Computed values

Zr3Mn2Si3 (Cmcm)
functional: r2SCAN meta-GGA
formation energy: -0.78 eV per atom

NaMnBO3 (C2/c)
functional: r2SCAN+U
formation energy: -2.31 eV per atom

mixed-valence perovskite CsAuBr3
functional: r2SCAN meta-GGA
formation energy: -1.04 eV per atom

LiSc2C (P-3m1)
functional: r2SCAN meta-GGA
formation energy: -0.35 eV per atom

Tl2CaO4 (Fd-3m)
functional: r2SCAN+rVV10
formation energy: -1.52 eV per atom

Cs2CuAuSe6 (C2)
functional: r2SCAN+rVV10
formation energy: -0.55 eV per atom

KTlAl2O4 (R-3m)
functional: r2SCAN meta-GGA
formation energy: -2.53 eV per atom

CsPH2 (P2_1/m)
functional: r2SCAN meta-GGA
formation energy: -0.37 eV per atom

MgCuGe (Pnma)
functional: r2SCAN meta-GGA
formation energy: -0.17 eV per atom

MgNiBr4 (R-3m)
functional: r2SCAN+rVV10
formation energy: -1.19 eV per atom

KY(CO3)2 (R-3)
functional: r2SCAN+rVV10
formation energy: -2.34 eV per atom

wurtzite GaP (P63mc)
functional: r2SCANh
formation energy: -0.54 eV per atom
experimental value: GaP (sphalerite, F-43m): formation enthalpy = -24.4 kcal/mol (298 K, dissociation pressure)